{"compound": "TiIn2", "space_group": "Cmmm, #65", "system": "(010) slab, 13.1 Å film", "method": "PBEsol", "work function φ [eV]": 4.0}